DFT results

We ran r²SCAN on Pb2Si5O12 [I-4] (remark: without LO-TO splitting) and found that its top zone-centre optical mode is 1261 1/cm. When Hg2O (dimercury oxide) [C2/c, monoclinic] (temperature: 600, doping: 20) is calculated with scattering in proportion to the density of states in r2SCAN with spin-orbit coupling, the thermopower at 600 K for electron doping of 10²⁰ cm⁻³ in the DOS scattering model is -64 uV/K and the Seebeck coefficient α at 600 K for 10²⁰ cm⁻³ hole doping with relaxation time τ ∝ 1/DOS is 168 uV/K. When ZrGeTe3Se [Cmc21, orthorhombic] is calculated with r2SCAN+rVV10, the electron band mass is 0.54 m0. When HgSn4Se4 [I-42m] is calculated with PBE, the average volume per atom is 35 Å³ per atom.